DFT results

Compound & Symmetry & System & Method & Remark & Voronoi spin population of the atom [electrons] \\
\hline
diamond cubic Si & Fd$\bar{3}$m & (N$_{\mathrm{i}}$–Sn$_{\mathrm{Si}}$) defect complex, charge 0, spin 1/2, about Cs symmetry, nucleus: Si with 1 N at 1.76 Å and 3 Si at 2.33 to 2.44 Å, 3.05 Å from the atom with the most spin & DD-PBE0 on HSE06 geometries & sensitive to the k-mesh & 0.011 \\